Computed values

Y2HfIn2 (Immm) | GGA-PBEsol | lowest optical phonon at the zone centre (negative if imaginary) 40.64 cm⁻¹ | electron-phonon coupling constant λ 0.429 | electrons' mean free path at 300 K 3.056 nm
HfSi2 (P6_222) | GGA-PBEsol | lowest optical phonon at the zone centre (negative if imaginary) 99.61 cm⁻¹
tellurobismuthite (Bi2Te3), uniaxially strained by -1.5% along [11-20] | SevenNet-l3i5+D3(BJ) (machine-learned potential) | lowest optical phonon at the zone centre (negative if imaginary) 38.09 cm⁻¹
L12 Fe3Pt (Pm-3m), biaxial ε∥ = -1.2%, (110) plane | GGA-PBEsol | lowest optical phonon at the zone centre (negative if imaginary) 146.0 cm⁻¹
InAl2NP2 (P3m1), at 16 GPa | GGA-PBEsol | lowest optical phonon at the zone centre (negative if imaginary) 34.35 cm⁻¹ | mean lattice thermal conductivity at 300 K 17.21 W/(m K) | lattice thermal conductivity across the c axis at 300 K 20.63 W/(m K) | lattice thermal conductivity along the c axis at 300 K 10.38 W/(m K) | mean lattice thermal conductivity at 300 K with a single isotope of each element 17.23 W/(m K)
Hf2SnPtSe8 (P3m1) | r2SCAN+rVV10 | lowest optical phonon at the zone centre (negative if imaginary) 14.69 cm⁻¹
Cd3Hg2Se5 (I-4m2), uniaxially strained by +2% along [100] | r2SCAN meta-GGA | lowest optical phonon at the zone centre (negative if imaginary) 18.26 cm⁻¹
Rb2MgSiSe4 (I-42m) | GGA-PBEsol | lowest optical phonon at the zone centre (negative if imaginary) 55.96 cm⁻¹ | mean electronic relative permittivity 4.839 | long-wavelength refractive index (mean over directions) 2.200 | birefringence (extraordinary less ordinary index) 0.140